Computed values

## the gas-phase dissociative electron attachment e⁻ + TiCp2Me2 → TiCpMe2⁻ + Cp
ωB97M-V//ωB97X-D3(BJ) results
remark: not checked against measurements
thermochemical threshold energy at 0 K: 2.43 eV

## gas-phase dissociative ionization e⁻ + SnHEt3 → SnHEt2 + C2H5⁺ + 2 e⁻
ωB97M-V//ωB97X-D3(BJ) results
remark: not checked against measurements
thermochemical threshold energy at 0 K: 10.74 eV

## the gas-phase dissociative ionization e⁻ + IrCp(CO)(OH2) → IrCp(OH2)⁺ + CO + 2 e⁻
r2SCAN-D4//ωB97X-D3(BJ) results
remark: not checked against measurements
thermochemical threshold energy at 0 K: 8.86 eV

## gas-phase ion-pair formation e⁻ + InMe2(OiPr) → InMe2⁺ + OiPr⁻ + e⁻
PBE0-D3(BJ)//ωB97X-D3(BJ) results
remark: not checked against measurements
thermochemical threshold energy at 0 K: 7.45 eV

## the gas-phase dissociative ionization e⁻ + TiH3Cl → TiH3 + Cl⁺ + 2 e⁻
ωB97M-V//ωB97X-D3(BJ) results
remark: not checked against measurements
thermochemical threshold energy at 0 K: 17.32 eV

## polar dissociation of an isolated CuHCl molecule to CuCl⁺ and H⁻ by electron impact
ωB97M-V//ωB97X-D3(BJ) results
remark: not checked against measurements
thermochemical threshold energy at 0 K: 10.75 eV

## the gas-phase dissociative electron attachment e⁻ + Sn(OH)(dmamp) → Sn(OH)⁻ + dmamp, dmamp: 1-dimethylamino-2-methyl-2-propoxo
ωB97M-V//ωB97X-D3(BJ) results
remark: not checked against measurements
thermochemical threshold energy at 0 K: 3.42 eV

## SnCl(OH)$_2$⁺ + OH⁻ channel in the electron-impact ion-pair dissociation of gas-phase SnCl(OH)$_3$
PBE0-D3(BJ)//ωB97X-D3(BJ) results
remark: not checked against measurements
thermochemical threshold energy at 0 K: 10.25 eV

## the gas-phase dissociative electron attachment e⁻ + AlH2(SiMe3) → AlH(SiMe3) + H⁻
PBE0-D3(BJ)//ωB97X-D3(BJ) results
remark: not checked against measurements
thermochemical threshold energy at 0 K: 2.68 eV

## dissociative electron ionisation of an isolated CF$_3$I molecule into CF$_2$I⁺, atomic fluorine and 2 outgoing electrons
CCSD(T)//ωB97X-D3(BJ) results
thermochemical threshold energy at 0 K: 13.19 eV

## gas-phase dissociative electron attachment e⁻ + CF3C≡CF → CF3⁻ + C2F, parent molecule: tetrafluoropropyne
PBE0-D3(BJ)//ωB97X-D3(BJ) results
remark: not checked against measurements
thermochemical threshold energy at 0 K: 3.78 eV

## gas-phase dissociative ionization e⁻ + Si(NMe2) → Si⁺ + NMe2 + 2 e⁻
B2GP-PLYP-D3(BJ)//ωB97X-D3(BJ) results
remark: not checked against measurements
thermochemical threshold energy at 0 K: 11.94 eV

## the gas-phase dissociative ionization e⁻ + CH2=CMeCOOMe → CH3OCO + CH3CCH2⁺ + 2 e⁻, parent molecule: methyl methacrylate
B2GP-PLYP-D3(BJ)//ωB97X-D3(BJ) results
remark: this method's mean absolute error is over its lab check's limit
thermochemical threshold energy at 0 K: 11.76 eV

## gas-phase dissociative ionization e⁻ + Ga(OMe)2 → Ga(OMe) + OCH3⁺ (rearranged) + 2 e⁻
B2GP-PLYP-D3(BJ)//ωB97X-D3(BJ) results
remark: not checked against measurements
thermochemical threshold energy at 0 K: 8.74 eV

## gas-phase dissociative electron attachment e⁻ + LaMeCl2 → LaMeCl + Cl⁻
B2GP-PLYP-D3(BJ)//ωB97X-D3(BJ) results
remark: not checked against measurements
thermochemical threshold energy at 0 K: 1.73 eV

## the gas-phase dissociative electron attachment e⁻ + Pt(MeCp)Me → PtMe + MeCp⁻
PBE0-D3(BJ)//ωB97X-D3(BJ) results
remark: not checked against measurements; a ground state's spin is unsure
thermochemical threshold energy at 0 K: 0.86 eV

## dissociative electron attachment to gas-phase VOBr yielding VBr⁻ + O
ωB97M-V//ωB97X-D3(BJ) results
remark: not checked against measurements; unsure, as CCSD(T) disagrees; a ground state's spin is unsure
thermochemical threshold energy at 0 K: 5.08 eV

## dissociative electron attachment to gas-phase Ni(PF$_3$)$_2$ producing Ni(PF$_3$)⁻ and PF$_3$
PBE0-D3(BJ)//ωB97X-D3(BJ) results
remark: not checked against measurements
thermochemical threshold energy at 0 K: 0.85 eV

## dissociative attachment process e + IrCl₂Br₂ → Br + IrCl₂Br⁻ in the gas phase
PBE0-D3(BJ)//ωB97X-D3(BJ) results
remark: not checked against measurements; a ground state's spin is unsure
thermochemical threshold energy at 0 K: -1.44 eV

## dissociative electron attachment to gas-phase RhOCl yielding RhO⁻ + Cl
CCSD(T)//ωB97X-D3(BJ) results
remark: not checked against measurements; some of this molecule's thresholds have a large triples correction; spin-contaminated
thermochemical threshold energy at 0 K: 1.75 eV

## the gas-phase dissociative electron attachment e⁻ + COCl2 → ClCO⁻ (as loosely held pieces) + Cl
r2SCAN-D4//ωB97X-D3(BJ) results
remark: not checked against measurements
thermochemical threshold energy at 0 K: 0.27 eV

## gas-phase dissociative electron attachment e⁻ + SiPhCl2 → SiCl2 + Ph⁻
B2GP-PLYP-D3(BJ)//ωB97X-D3(BJ) results
remark: not checked against measurements
thermochemical threshold energy at 0 K: 1.52 eV

## gas-phase dissociative ionization e⁻ + TaCl3(OEt) → TaCl3⁺ + OEt + 2 e⁻
ωB97M-V//ωB97X-D3(BJ) results
remark: not checked against measurements; a structure keeps a stray imaginary mode
thermochemical threshold energy at 0 K: 12.11 eV

## BH⁺ + OH⁻ channel in the electron-impact ion-pair dissociation of gas-phase BH(OH)
PBE0-D3(BJ)//ωB97X-D3(BJ) results
remark: not checked against measurements
thermochemical threshold energy at 0 K: 13.77 eV